DFT results

TiZrHfBa3O9 in P3m1 | r2SCAN+D3(BJ)-ATM (remark: doubtful: the cell and its end members may not have kept one structure) | E_mix (ref. Ba3HfZr2O9 and Ba3HfTi2O9, both P-3m1): 0.164 meV per atom